r²SCAN+rVV10 with HSE06 band edges run on 3R-MoS2 [R3m], F on S's site, on the 3a site with 3 Mo neighbours at a mean 2.40 Å (remark: this method missed its lab check) finished: transition level above valence band (+1/0) = 0.69 eV, transition level below conduction band (+1/0) = 0.73 eV
hybrid DFT (HSE06) run on diamond cubic silicon [Fd-3m], lithium at a substitutional site (remark: a charge may not be stable) finished: transition level above valence band (-1/-2) = 1.06 eV, transition level below conduction band (-1/-2) = 0.08 eV
hybrid DFT (HSE06) run on O_i in a-In-Ga-O (In:Ga = 2:1), at a site where it rests at charge 0 as a peroxide ion, with O bonded to Ga at 2.14 Å, In at 2.24 Å, In at 2.44 Å, and O bonded to Ga at 2.05 Å, In at 2.23 Å, In at 2.40 Å, In at 2.63 Å (remark: a learned potential made the glass; not checked against measurements, and a related check on crystals missed; one site in one model) finished: transition level above valence band (0/-2) = 1.31 eV
HISS run on germanium-I, fluorine in an interstitial position next to a vacancy, total magnetic moment 0 μB for q = +1 and 1 μB for q = 0 (remark: this method missed its lab check) finished: transition level above valence band (+1/0) = 0.20 eV, transition level below conduction band (+1/0) = 0.87 eV
PBEsol on r²SCAN geometries run on interstitial Co in amorphous GeSe2, average of the lowest-energy sites of the cells (remark: not checked against measurements; a learned potential made the glass; the guest binds to a flaw of the glass in some cells; inside a band) finished: transition level above valence band (+2/+1) = -0.35 eV
r²SCAN+rVV10 with HSE06 band edges run on alpha-germanium telluride [R3m], aluminum at the germanium position (remark: spin-orbit coupling matters here, and is left out; a charge may not be stable; this method missed its lab check) finished: transition level above valence band (+1/0) = 0.21 eV, transition level below conduction band (+1/0) = 0.51 eV, transition level above valence band (0/-1) = 0.41 eV, transition level below conduction band (0/-1) = 0.31 eV
PBEsol on r²SCAN geometries run on interstitial Ru in a-Si:H with 10 at.% H, average of the lowest-energy sites of the cells (remark: not checked against measurements; a learned potential made the glass; an electronic state is unsure) finished: transition level above valence band (0/-1) = 0.65 eV
DFT (r2SCAN) run on hafnium oxide [Pca21], vacancy on the oxygen sublattice next to a vacancy on the oxygen sublattice, lowest-energy configuration for each charge state (remark: its two charges lie on unlike sites or axes; not checked against measurements) finished: transition level above valence band (+1/0) = 3.16 eV, pressure coefficient of the transition level's height above the valence band (+1/0) = -10 meV/GPa, pressure coefficient of the transition level's depth below the conduction band (+1/0) = 21 meV/GPa
hybrid DFT (HSE06) run on cubic Y2O3 [Ia-3], interstitial Ru (remark: a lower state may be missing; less sure for a partly filled d or f shell; a charge may not be stable; an unsure finite-size correction; the carriers may be the host's own; the host's gap may be too narrow; this method missed its lab check) finished: transition level above valence band (+5/+4) = 0.06 eV, transition level below conduction band (+5/+4) = 5.59 eV
DD-r²SCAN run on monoclinic zirconia, vacancy on the zirconium sublattice next to chlorine at the oxygen position, lowest-energy configuration for each charge state (remark: its two charges lie on unlike sites or axes; not checked against measurements) finished: transition level above valence band (-1/-3) = 2.38 eV, pressure coefficient of the transition level's height above the valence band (-1/-3) = 28 meV/GPa, pressure coefficient of the transition level's depth below the conduction band (-1/-3) = -26 meV/GPa
hybrid DFT (HSE06) run on HfZrO4 [Cmmm], P on O's site, on the 4g site with 1 Hf + 2 Zr neighbours at a mean 2.10 Å (remark: an unsure finite-size correction; the host's gap may be too narrow; not checked against measurements) finished: transition level above valence band (+5/+3) = 3.11 eV, transition level below conduction band (+5/+3) = 2.21 eV
HSE06 + a hydrogenic model with r²SCAN's band mass run on tetragonal barium titanate, silicon in an interstitial position (remark: the perfect host is probably unstable at 0 K; a lower state may be missing; the host's gap is unsure; this method missed its lab check) finished: transition level above valence band (+4/+3) = 3.35 eV, transition level below conduction band (+4/+3) = 0.02 eV, transition level above valence band (+3/+2) = 3.37 eV, transition level below conduction band (+3/+2) = 0.00 eV, transition level above valence band (+2/+1) = 3.37 eV, transition level below conduction band (+2/+1) = 0.00 eV